{"compound": "AlGa2B3N2P4", "space_group": "Cm", "method": "DFT-r2SCAN", "atomic volume [Å³/atom]": 13.2}
{"compound": "MoZrGe2Sb2", "space_group": "P4mm", "method": "optB86b-vdW", "atomic volume [Å³/atom]": 19.6}